Computed values

| compound | system | functional | remark | segregation energy from its most stable site in bulk Cu (negative if bound) (most stable site) [eV] |
|---|---|---|---|---|
| H solute at the fcc Cu Σ5 (001) twist boundary | solute concentration per unit boundary area: 1.56 nm⁻² | r2SCAN meta-GGA | this method missed its lab check | -0.13 |